## In3SeS3 (No. 217), (1 0 0) slab, outermost layer S, subsurface In3SeS2
r2SCAN results
scalar surface stress ½ Tr f (positive if tensile): 0.2 N/m

## Sr2CdAs2 (Cmc21), (010) surface, ending in Sr over As and Cd
r²SCAN+rVV10 results
scalar surface stress ½ Tr f (positive if tensile): -0.1 N/m

## Cr5Si3 (No. 140), (1 1 0) slab, outermost layer a half layer of Si, subsurface 2 Cr
r2SCAN results
scalar surface stress ½ Tr f (positive if tensile): 1.8 N/m

## Sc3Ni4Ge4 (No. 71), (1 2 1) slab, outermost layer Ni, subsurface Ge
r2SCAN results
scalar surface stress ½ Tr f (positive if tensile): 0.5 N/m

## ErFe2Ge2 (No. 139), (0 0 1) slab, outermost layer a half layer of Er, subsurface Ge
r2SCAN results
scalar surface stress ½ Tr f (positive if tensile): 1.7 N/m

## Mg2CdTe3 (No. 9), (0 1 0) slab, outermost layer MgCdTe2, subsurface Mg2Te2
r²SCAN+rVV10 results
scalar surface stress ½ Tr f (positive if tensile): 0.2 N/m

## YMg5Rh (No. 63), (0 1 0) slab, outermost layer a half layer of Mg, subsurface 2 Mg and Y
r2SCAN results
scalar surface stress ½ Tr f (positive if tensile): 0.9 N/m

## InWO4 (No. 14), (1 1 -1) slab, outermost layer O, subsurface O and In2W2O4
r²SCAN+U results
scalar surface stress ½ Tr f (positive if tensile): 2.2 N/m